First-principles data

NdNi2Sn2 [P4/nmm]; RPBE; H adsorption energy (RPBE) -0.709 eV
rhombohedral Mg3MnNi8 (10-11) [R3m]; RPBE; H adsorption energy (RPBE) -0.502 eV; *CO adsorption energy ΔE from RPBE -1.57 eV; DFT-RPBE adsorption energy of atomic hydrogen minus that of CO 1.06 eV
tetragonal Mn5Zn2Si (114) [I4/mmm], slab: large; RPBE; H adsorption energy (RPBE) -0.74 eV; N adsorption energy (RPBE) -0.79 eV; RPBE adsorption energy of H relative to that of N 0.05 eV
inverse Heusler Fe2CoSi (110); RPBE; H adsorption energy (RPBE) -0.674 eV; *CO adsorption energy ΔE from RPBE -1.74 eV; DFT-RPBE adsorption energy of atomic hydrogen minus that of CO 1.07 eV